Simulation summary

orthorhombic CuLaCaS3 (space group Pnma, #62) | hybrid DFT (HSE06) | calculated smallest valence-to-conduction band separation at the same k-point 2.44 eV | calculated E_g^SOC 2.43 eV
La5SnSe4 (space group I4/m) | r2SCAN+rVV10 | compression modulus 68 GPa